formula	symmetry	system	method	remark	barrier for holes from GaN by HSE06 [eV]	limiting barrier from GaN by HSE06 at the most stable face [eV]
SrTh(BO3)2	Pmn21	(010) surface, against: GaN	band alignment (HSE06, as a correction to r2SCAN)	about 2.1 eV more on a face of like energy	-2.15	-2.15
Nd2GaAlO6	P21/c	(010) surface, against: GaN	band alignment (HSE06, as a correction to r2SCAN)	about 0.5 eV less on a face of like energy; 4f levels left out	1.26	1.26